gaseous In(OiPr), name: isopropoxoindium; CCSD(T)//ωB97X-D3(BJ) (remark: not checked against measurements); vertical ionization energy: 8.65 eV; adiabatic ionization energy: 8.33 eV; adiabatic electron affinity: 0.20 eV; anion vertical detachment energy: 0.26 eV
gaseous ReS, name: rhenium monosulfide; B2GP-PLYP-D3(BJ)//ωB97X-D3(BJ) (remark: not checked against measurements; a ground state's spin is unsure; spin-contaminated); vertical ionization energy: 8.17 eV; adiabatic ionization energy: 8.10 eV
gaseous Cu(NEtMe), name: (ethylmethylamido)copper; CCSD(T)//ωB97X-D3(BJ) (remark: not checked against measurements); vertical ionization energy: 6.99 eV; adiabatic ionization energy: 6.72 eV; vertical electron affinity: 0.76 eV; adiabatic electron affinity: 0.82 eV; anion vertical detachment energy: 0.94 eV
gaseous GeClBr2, name: dibromochlorogermyl radical; r2SCAN-D4//ωB97X-D3(BJ) (remark: not checked against measurements); vertical ionization energy: 9.23 eV; adiabatic ionization energy: 8.32 eV; vertical electron affinity: 2.85 eV; adiabatic electron affinity: 3.71 eV; anion vertical detachment energy: 4.20 eV
gaseous PtCl2, name: platinum dichloride; ωB97M-V//ωB97X-D3(BJ) (remark: not checked against measurements); vertical ionization energy: 10.59 eV; adiabatic ionization energy: 10.56 eV; vertical electron affinity: 3.45 eV; adiabatic electron affinity: 3.62 eV; anion vertical detachment energy: 3.75 eV
gaseous Ir(MeCp), name: (methylcyclopentadienyl)iridium; ωB97M-V//ωB97X-D3(BJ) (remark: not checked against measurements); vertical ionization energy: 6.32 eV; adiabatic ionization energy: 6.18 eV; vertical electron affinity: 0.92 eV; adiabatic electron affinity: 1.07 eV; anion vertical detachment energy: 1.08 eV
gaseous Si(OMe)3(O2CH), name: (formato)trimethoxysilane; ωB97M-V//ωB97X-D3(BJ) (remark: not checked against measurements); vertical ionization energy: 10.68 eV; adiabatic ionization energy: 9.66 eV
gaseous Nb(SH)2, name: bis(sulfanyl)niobium; B2GP-PLYP-D3(BJ)//ωB97X-D3(BJ) (remark: not checked against measurements); vertical ionization energy: 7.66 eV; adiabatic ionization energy: 7.20 eV
gaseous InMe(OMe), name: methoxo(methyl)indium; B2GP-PLYP-D3(BJ)//ωB97X-D3(BJ) (remark: not checked against measurements); vertical ionization energy: 7.47 eV; adiabatic ionization energy: 6.54 eV; vertical electron affinity: 1.33 eV; adiabatic electron affinity: 1.70 eV; anion vertical detachment energy: 2.00 eV
gaseous ZnMe2(py), name: dimethyl(pyridine)zinc; ωB97M-V//ωB97X-D3(BJ) (remark: not checked against measurements); vertical ionization energy: 8.47 eV; adiabatic ionization energy: 7.43 eV; adiabatic electron affinity: 0.37 eV; anion vertical detachment energy: 0.67 eV
gaseous AlMe(iPr), name: isopropyl(methyl)aluminium; PBE0-D3(BJ)//ωB97X-D3(BJ) (remark: not checked against measurements); vertical ionization energy: 6.84 eV; vertical electron affinity: 0.55 eV; adiabatic electron affinity: 0.85 eV; anion vertical detachment energy: 1.07 eV
gaseous Te(SiH3)Cl, name: chloro(silyl)tellurium; B2GP-PLYP-D3(BJ)//ωB97X-D3(BJ) (remark: not checked against measurements); vertical ionization energy: 8.60 eV; adiabatic ionization energy: 8.40 eV; vertical electron affinity: 0.76 eV; adiabatic electron affinity: 1.86 eV; anion vertical detachment energy: 2.93 eV